With WC, we obtain for K2Li2TeS (Imma) a mixing energy relative to KLiTe and KLiS in the P4/nmm structure of 29.77 meV per atom.